DFT results

crystal	symmetry	system	method	remark	transition level above valence band (-2/-3) [eV]	transition level below conduction band (-2/-3) [eV]
wurtzite gallium nitride	P6_3mc, no. 186	iron–vacancy complex (Fe(Ga)–Vac(Ga)), total spin moment of 6 μB in the -2 charge state and 5 μB in the -3 charge state, with a metastable structure in the -3 charge state	HISS	the spin is unsure; this method missed its lab check	2.64	1.42